Simulation summary

At the RPBE level, an individual Sn atom on the (211) surface of Mo (remark: the same calculation in r2SCAN+rVV10 missed its lab check on barriers) shows a hopping barrier along the easiest diffusion direction of 0.326 eV, an Ed (hopping, second easiest direction) of 1.415 eV and an exchange-mechanism migration barrier of the adatom at the surface of 1.548 eV. At the ωB97X-D3(BJ) level, gaseous P(NH2)(OtBu)2⁺ (doublet, cation of: aminobis(tert-butoxy)phosphine) shows a distance between the phosphorus and nitrogen atoms of 1.631 Å, a P(center)–O(ligand) distance of 1.545 Å, a narrowest N–P–O angle of 104 deg, a maximum N–P–O valence angle of 109 deg and an angle O-P-O of 113 deg. At the RPBE on r2SCAN geometries level, substitutional Au on the N site in Ti2CN in I4_1/amd (ordered alloy) (remark: not checked against measurements) shows an E_sol(Au) vs. bulk Au and N₂ of 6.55 eV. According to rev-vdW-DF2, CoH(PF₃)₄ adsorbed on CoSi₂(110) exposing both Co and Si atoms (remark: this method missed its lab check) has an adsorption energy ΔE_ads (exothermic negative) of -0.54 eV and an energy of formation from Co(s), HF(g), PH₃(g) and H₂(g) of -8.24 eV. At the hybrid DFT (HSE06) level, a niobium substitutional on gallium (Nb_Ga) in zinc-blende gallium(III) phosphide in F-43m, No. 216 (net magnetization 2 μB (q = 0), 1 μB (q = -1)) (remark: the spin is unsure; from an extrapolated curve; such barriers missed their lab check, and real ones can be far lower) shows a classical e⁻ capture barrier (CCD curve crossing, q_initial = 0) of 0.00 eV. According to optB88-vdW//rev-vdW-DF2, the reaction SiH2I2* → SiH2I* + I* on Si-terminated PtSi(011) (axes b < a < c) precovered with 17.7 Pt per nm² (1.58 nm² cell) (remark: not checked against measurements; an adsorbed state may be short-lived; it may split as it lands; the surface itself rearranges) has a ΔE_rxn (species adsorbed separately) of -1.37 eV. At the hybrid DFT (HSE06) level, single Al adatom on a freestanding 1T-SnS₂ monolayer (remark: a shallow level, mostly set by the cell's size; depends on the cell's size; the adatom has sunk in, nearly as a split interstitial; the same atoms are lower as another defect; such values missed their lab check) shows a (+1/0) CTL above the VBM of 2.06 eV, a (+1/0) CTL below the CBM of 0.46 eV and an absolute (+1/0) transition level (vacuum level = 0) of -5.38 eV. According to r2SCAN+rVV10, the reaction H2S → SH* + H* (dissociative adsorption) on clean (110) surface of RuO₂ (surface cell area 1.18 nm²) (remark: r2SCAN+rVV10's magnetism here may be an artefact) has a change in the pre-reaction adsorption energy on including ZPE of 0.09 eV and a change in zero-point energy from the separated reactants to the product of 0.16 eV. At the r2SCAN+rVV10 level, the etch step (*Ge)2GeCl2 + Cl(g) → (*Ge)GeCl3 + *Ge• (Cl• breaking the Ge-Ge back bond; once the site has reacted with 1 HCl) on Ge(111) capped by a monolayer of H, one on each topmost Ge (surface unit cell of 1.25 nm²) (remark: this method missed its lab check on barriers; a barrierless path may exist; its electronic state is in doubt; semilocal DFT tends to lower or remove radicals' barriers; without the halogen atom's spin-orbit coupling) shows a transition-state energy relative to the separated reactants of -1.67 eV. According to transition-state theory on r2SCAN+rVV10, a single Co adatom on two layers of pseudomorphic Mo on Ru(0001) (remark: not checked against measurements; functionals disagree on its spin; the added element's arrangement is assumed) has a hop frequency per pathway in the easiest direction at 25 °C of 3.7e+08 s⁻¹, a hop frequency per pathway in the easiest direction at 100 °C of 2.1e+09 s⁻¹, a hop frequency per pathway in the easiest direction at 250 °C of 1.5e+10 s⁻¹ and a hop frequency per pathway in the easiest direction at 400 °C of 4.4e+10 s⁻¹. According to DFT (PBEsol), wurtzite GaN with Ca on 16.7% of the cation sites and Hf on 16.7% of the cation sites ((0001) film at -2% biaxial strain, one quasi-random Ga32Ca8Hf8N48 cell, uniform polarization reversal through the layered hexagonal structure) (remark: not checked against measurements) has a ferroelectric switching barrier of 395.0 meV per formula unit, a reaction energy of polarization switching, E_final − E_initial, without dopant rearrangement of -1.6 meV per formula unit and a Ps along c (ΔP/2) of 124.2 μC/cm². According to LAK on r2SCAN geometries, an O atom (bonded to 2 In and 1 Ga; 2.73 Å from the defect) at an O vacancy (charge +2; the missing O was bonded to 3 In and 1 Ga; nearest metals In at 2.2 Å, In at 2.3 Å, In at 2.5 Å, Ga at 2.6 Å and Ga at 3.1 Å) in amorphous In-Ga-Zn oxide (In:Ga:Zn = 2:1:3) (remark: such values missed their lab check; a learned potential made the glass) has a ¹⁷O C_Q of 4.45 MHz. At the HSE06-D3(BJ) on r2SCAN+rVV10 geometries level, a bilayer of α-In2Se3-type In2Te3 (fourfold side up) on α-In2Se3-type In2Te3 (fourfold side down) midway between AbBcA BaCcB and AbBcA CbAaC stacking (sites lettered from the bottom, anions in capitals) (remark: not checked against measurements; a layer's own planes slip at some shifts, so it may keep its form only by symmetry; sensitive to the layer spacing, which this method didn't relax) shows an E − E(AbBcA BaCcB) of 46.42 meV per unit cell. According to DFT (r2SCAN), an In atom (bonded to 6 O at 2.07 to 2.27 Å) in amorphous oxide of In and Zn in the atomic ratio 2:1 (pristine, quenched model 5) (remark: such values missed their lab check, which had only other elements; a learned potential made the glass) has a quadrupole coupling constant C_Q of ¹¹⁵In of -227 MHz and a η (EFG) of 0.62. According to ωB97M-V/SMD//B3LYP-D4, Si–Si bond cleavage in the SiGe cluster model SiF₃-Si(SiH₃)₂GeH₃ by F⁻ in aqueous solution (plus 3 explicit H2O, etchant conc. 1 M, proceeding associatively) (remark: this method missed its lab check; the vibrations don't confirm a saddle) has an electronic energy of the third transition state relative to the separated reactants (Si-Si breaks) of -62.4 kJ/mol. According to B3LYP-D4/C-PCM, the first transition state in the aqueous cleavage of the Si-O bond of Si(C6H5)(OH)2-OSiH3 (a cluster model of a low-k film or a silane's monolayer) by acid hydrolysis with H3O⁺ (3 further explicit waters, etchant at 1 mol/L, associative path; at this point: Si-O forms and H transfer) has a distance between the central Si and the leaving O of 1.815 Å, a magnitude of the imaginary vibrational frequency of 491 cm⁻¹, an internuclear distance of the nascent Si–O bond of 2.040 Å and an angle between the incoming and leaving groups at the reaction center of 175 deg.